formula	system	theory	remark	result
chlorinated α-Al2O3(0001), with 5.1 terminal Cl and 5.1 bridging OH per nm²	band of the bend of OH bonded to three Al (the lower in wavenumber of 2 such; 7 modes per cell), 1.4 nm² cell	rev-vdW-DF2	not checked against measurements; less sure, as it couples to atoms that were held	IR intensity per cell from the dynamic dipole normal to the surface 230 km/mol
gas-phase reaction Zr(OMe)4 + H2S → Zr(OMe)3(SH) + MeOH	-	transition-state theory on CCSD(T)//PBE0-D3(BJ)	not checked against measurements; the saddle lies below the separated products; the barrier from the reactants' complex may be much higher	log10(k′/s⁻¹), with k′ the pseudo-first-order rate constant at 100 Pa co-reactant and 200 °C 1.1; log10(k′/s⁻¹), with k′ the pseudo-first-order rate constant at 100 Pa co-reactant and 300 °C 1.5; log10(k′/s⁻¹), with k′ the pseudo-first-order rate constant at 100 Pa co-reactant and 400 °C 1.8